Simulation summary

Calculations on an O atom (bonded to 4 Zn; 3.53 Å from the defect) at an O vacancy (charge +2; the missing O was bonded to 4 Zn; nearest metals Zn at 2.4 Å, Zn at 2.5 Å, Zn at 2.5 Å, Zn at 2.7 Å and Zn at 3.6 Å) in amorphous Ga-Zn-O with Ga:Zn = 1:5 with HSE06 on r2SCAN geometries (remark: such values missed their lab check; a learned potential made the glass) yield a nuclear quadrupole coupling constant C_Q of ¹⁷O of 2.63 MHz. Calculations on the reaction Al(acac)(CH3)2* → Al(acac)(CH3)* + CH3* on Al/Ir-terminated IrAl(110) (acac: acetylacetonate) with RPBE//rev-vdW-DF2 (remark: a bond is so stretched that an adsorbate may be little more than its pieces; the reactant is unbound in this method, so this means little) yield an energy barrier for the surface reaction from the adsorbed initial state of 0.26 eV. With r2SCAN+rVV10 on rescaled rev-vdW-DF2 geometries, we obtain for the Al_Ru defect 3.0 Å below the Ru(10-10) surface (remark: the same calculation in rev-vdW-DF2 missed its lab check on pure metals) a formation energy of substitutional Al on the Ru site (referenced to the elemental solids) of -0.65 eV and a ΔE$_{seg}$ (this site minus the equivalent site at 4.6 Å depth) of 0.01 eV. With rev-vdW-DF2, we obtain for AlH2Cl adsorbed on Mo(110) (remark: some starts fell apart, so it may be short-lived) an adsorption-induced change in zero-point energy of 0.04 eV, a q$_{ads}$ (Bader) of -0.28 e, an adsorption-induced work function change at a coverage of one adsorbate per 1.12 nm² of 0.46 eV and an ω$_{max}$ of the adsorbate (harmonic) of 1486 cm-1. With LAK on r2SCAN geometries, we obtain for an O atom (bonded to 1 In, 1 Ga and 2 Zn at 1.85 to 2.41 Å) in amorphous InGaZnO$_{4}$ with a low mass density of 5.53 g cm⁻³ (melt-quench model no. 2, without defects) (remark: such values missed their lab check; a learned potential made the glass) a nuclear quadrupole coupling constant C_Q of ¹⁷O of 3.65 MHz. With r2SCAN+rVV10, we obtain for the NiSi$_{2}$/AlN/NiSi$_{2}$ stack in short circuit ((0001)-oriented wurtzite film, Si-terminated (001) electrodes) (8 cation planes thick, fluorite-type NiSi2 strained to fit the film, abrupt single-domain model, at the interface that the polarization points toward) (remark: not checked against measurements; an electrode reconstructed) a N$_{contacts}$/A for Al(film)–Si(electrode) of 12.0 per nm², a shortest Al(film)–Si(electrode) distance of 2.50 Å and a ⟨d⟩ of Al(film)–Si(electrode) contacts of 2.57 Å. Calculations on the gas-phase ion-pair formation e⁻ + SeH(NHMe) → SeH⁻ + NHMe⁺ (rearranged) + e⁻ with CCSD(T)//ωB97X-D3(BJ) (remark: not checked against measurements) yield a thermodynamic energy threshold E$_{thr}$ at 0 K of 6.03 eV. With HSE06, we obtain for H at an interstitial site paired with a Sn atom occupying a Si lattice site in α-quartz SiO$_{2}$ (charge 0, spin 1/2, about C1 symmetry, nucleus: O with 1 Si at 1.60 Å and 1 Sn at 2.01 Å, 2.01 Å from the atom with the most spin) an atomic p spin population ρ$_{p}$ (PAW sphere) of 0.108 electrons. With r2SCAN+rVV10, we obtain for the etch step (*Ge)(*Si)Si(OH)2 + H2O(g) → (*Si)Si(OH)3 + *GeH (H2O breaking the Si-Ge back bond; once the site has reacted with 1 H2O) on H-terminated Si$_{0.5}$Ge$_{0.5}$(100)-(2×1) with one H per dimer atom (at the Si that starts bonded to O at 1.64, O at 1.65, Si at 2.36 and Ge at 2.40 Å, whose 2.40 Å bond breaks, 1.22 nm² cell) (remark: one random arrangement of the alloy) a difference in outward supercell dipole between the transition state and the starting surface (TS minus surface) of -0.05 e Å, a net charge on the reacting Ge atom at the transition state from Hirshfeld population analysis of -0.09 e, a net charge on the reacting Si atom at the transition state from Hirshfeld population analysis of 0.38 e, a net charge on the reacting O atom at the transition state from Hirshfeld population analysis of -0.12 e, a net charge on the reacting H atom at the transition state from Hirshfeld population analysis of 0.14 e and a change in outward dipole moment per cell from the initial surface to the adsorbed products of -0.12 e Å. With r2SCAN+rVV10, we obtain for Cu_6 cluster on the clean m-HfO$_{2}$(-111) surface (lowest-energy 2D structure, lying flat) a shortest Cu-Cu distance in the cluster of 2.23 Å, a shortest bond length to surface O of 1.93 Å, a Bader charge transfer from the cluster to the support (positive when the cluster loses electrons) of 0.28 e, a m$_{s}$ of the cluster (Hirshfeld, net) of 0.0 μB and an adhesion energy from a single-point free-cluster reference at the supported geometry (positive if bound) of 5.59 eV. With PBEsol, we obtain for Pd on Co's site in fluorite-type CoSi2 (space group Fm-3m) (remark: not checked against measurements) a formation energy relative to the unstrained crystal at -1.5% hydrostatic volume strain of 151 meV, a formation energy relative to the unstrained crystal at +1.5% hydrostatic volume strain of -145 meV, a formation energy shift under -2% in-plane biaxial strain on (001) of 132 meV, a formation energy shift under +2% in-plane biaxial strain on (001) of -177 meV, a formation energy change ΔE$_{form}$ (uniaxial stress ∥ [100], -1% strain) of 21 meV and a formation energy change ΔE$_{form}$ (uniaxial stress ∥ [100], +1% strain) of -26 meV. With HSE06-D3(BJ)//r2SCAN+rVV10, we obtain for the reaction O-H* + MoO2Cl2 → O-MoO2Cl* + HCl at a full inhibitor layer of aniline (bound by aniline + OH* → C6H6N* + H2O; 4.5 per nm²), less one molecule per cell, on amorphous Al$_{2}$O$_{3}$ with 7.2 OH/nm² (1.11 nm² supercell) (remark: not checked against measurements; a structure isn't fully relaxed; one patch of a glass that a learned potential made; the slab has a lower form) an overall reaction energy, separated reactants to separated products of 0.20 eV. Calculations on the etch step (*Ge)(*Si)(*SiH)SiF + HF(g) + H2O(g) → (*Ge)(*SiH)SiF2 + *SiH + H2O(g) (HF breaking the Si-Si back bond, with H2O as the proton's relay; Ge in place of one of the site's Si neighbours) on dimer-reconstructed Si(100)-(2×1) surface with each dimer atom capped by one H (1.18 nm² surface cell) with rev-vdW-DF2//r2SCAN+rVV10 (remark: not checked against measurements) yield a total co-adsorption energy of the two molecules in the initial state, negative for binding of -0.80 eV, an overall reaction energy, separated reactants to separated products of -0.78 eV, an energy of the adsorbed product state with respect to the separated reactants of -1.07 eV and an energy to desorb the gaseous product of 0.29 eV. With HSE06 ΔSCF, we obtain for a Ga atom (bonded to 4 N at 1.89 to 2.32 Å and 1 H at 1.94 Å; bonded to the added H; 6.0 Å into the Al0.25Ga0.75N from the interface at the Ga face (0001) of GaN) at interstitial H (charge +1; 4.9 Å into the Al0.25Ga0.75N from the interface at the N face (000-1) of GaN) in a stack of pseudomorphic Al0.25Ga0.75N on GaN(0001) (remark: atoms' shifts narrowly missed their lab check; one small model of the interface; the alloy is an ordered stand-in; includes this model's interface dipole) a Ga 2p binding energy minus its average over interior sites of the GaN without the defect of 1.22 eV. Calculations on polar orthorhombic (Pca21) ZrO2 with Y on 3.12% of the cation sites, Ga on 3.12% of the cation sites and compensating vacancies on 1.56% of the O sites (stress-free, one quasi-random Zr30YGaO63 cell, uniform polarization reversal through the tetragonal structure) with r²SCAN (remark: not checked against measurements) yield a polarization reversal barrier of 23.7 meV per formula unit, a ΔE(reversed − initial), same dopant site occupancy of 20.2 meV per formula unit and a spontaneous polarization P$_{s}$ (half the switched charge along c) of 40.6 μC/cm2. Calculations on the reaction [C4H10O3P]H* + HfCl4 → [C4H10O3P]HfCl3* + HCl at a full inhibitor layer of butylphosphonic acid (bound by BuPO3H2 + OH* → PC4H10O3* + H2O; 3.4 per nm²) on amorphous TiO$_{2}$ with 4.1 OH/nm² (supercell area 1.46 nm², p$_{gas}$ = 10 Pa) with transition-state theory on ωB97M-V//r2SCAN+rVV10 (remark: not checked against measurements; an unconfirmed saddle; one patch of a glass that a learned potential made; with estimated vibrations) yield an activation energy of the reaction from the adsorbed state, from the local Arrhenius slope at 250 °C of 0.94 eV, a base-10 logarithm of the unimolecular rate constant from the adsorbed state in s⁻¹ at 250 °C of 4.0 and a log10 of the reaction probability per surface collision at 250 °C of 0.0. With HSE06 on r2SCAN geometries, we obtain for an O atom (bonded to 1 In, 1 Ga and 1 Zn; to 1 In, 2 Ga and 1 Zn without the defect; 4.00 Å from the defect) at interstitial H (charge -1; as a hydroxyl; nearest metals Ga at 2.4 Å, In at 2.6 Å, In at 2.7 Å, In at 3.2 Å and In at 3.2 Å) in amorphous oxide with a metal composition of In:Ga:Zn = 2:2:1 (remark: such values missed their lab check; a learned potential made the glass; metals trap two of the electrons, and in HSE06 such forms are almost never as stable as charge +1; includes a lasting rearrangement of the glass) a nuclear quadrupole coupling constant C_Q of ¹⁷O of -4.44 MHz. With r2SCAN+rVV10 on rescaled PBEsol geometries, we obtain for cleavage through a sheet of Cu on Fe sites in the (110) plane of Fe (space group Im-3m) (4.55 Cu per nm² or 1 per 4 primitive cells of the plane, neutral cell, cut between atomic planes 1.97 Å apart) (remark: not checked against measurements) a relaxed W$_{sep}$ (total for the two surfaces) of 5.27 J m-2. Calculations on gaseous RhCp(CO)(PMe3) (name: carbonyl(cyclopentadienyl)(trimethylphosphine)rhodium) with ωB97X-D3(BJ) yield a zero-point energy of 5.694 eV. With r2SCAN+rVV10, we obtain for polar orthorhombic (Pca21) HfO$_{2}$ with Al on 12.5% of the cation sites and Ta on 12.5% of the cation sites (no applied stress, one SQS realization with cell contents Hf$_{24}$Al$_{4}$Ta$_{4}$O$_{64}$) an effective coordination number of oxygen of 3.1 and an average bond length of O of 2.073 Å. With transition-state theory on ωB97M-V//r2SCAN+rVV10, we obtain for the reaction O-H* + SiH(NMe2)3 → O-SiH(NMe2)2* + HNMe2 (first ligand exchange) on hydroxylated ZrO$_{2}$ (monoclinic) (-111), 4.5 bridging OH/nm^2 (1.33 nm² surface cell) (remark: r2SCAN+rVV10 missed its lab check on barriers; a more strongly bound state lies off this path) a log10 of the surface reaction rate constant in s⁻¹, starting from the adsorbed state, at 100 °C of 4.8, a log10 of the surface reaction rate constant in s⁻¹, starting from the adsorbed state, at 200 °C of 6.5, a log10 of the surface reaction rate constant in s⁻¹, starting from the adsorbed state, at 300 °C of 7.5 and a log10 of the surface reaction rate constant in s⁻¹, starting from the adsorbed state, at 400 °C of 8.2. Calculations on the gas-phase dissociative electron attachment e⁻ + GaMe2(GeH3) → GaMe(GeH3) + CH3⁻ with B2GP-PLYP-D3(BJ)//ωB97X-D3(BJ) (remark: not checked against measurements) yield a thermodynamic energy threshold E$_{thr}$ at 0 K of 3.14 eV. With transition-state theory on rev-vdW-DF2//r2SCAN+rVV10 (no better than guessing on published processes), we obtain for the initial uptake of (2,4-dimethylpentadienyl)(ethylcyclopentadienyl)ruthenium with no inhibitor on Si(100)-(2×1), with one H on each dimer atom versus amorphous SiO2 with 4.1 OH per nm² (precursor at 10 Pa) (remark: this method missed its lab check on sticking probabilities; first steps on ideal surfaces, not a film's selectivity; one patch of a glass that a learned potential made; the slab has a lower form; this approach missed its lab check on selectivity; uptake on SiO2 is rough) a log10(uptake rate on H-terminated Si / uptake rate on SiO$_{2}$) at 250 °C of -5.7 and a log10(uptake rate on H-terminated Si / uptake rate on SiO$_{2}$) at 350 °C of -5.7. Calculations on the reaction [C4H9S]* + HfCl4 → Cl* + [C4H9S]HfCl3 at a full inhibitor layer of butanethiol (bound by BuSH + OH* → C4H9S* + H2O; 3.1 per nm²) on amorphous Ta$_{2}$O$_{5}$ with 4.7 OH/nm² (1.27 nm² supercell) with r2SCAN+rVV10 (remark: not checked against measurements; a lower path may exist; from a constrained structure, not a true saddle; one patch of a glass that a learned potential made; the products lie above the transition state; the slab has a lower form; the top may be a constrained point on the way into the layer) yield an E$_{TS}$ − E(separated reactants) of -0.36 eV.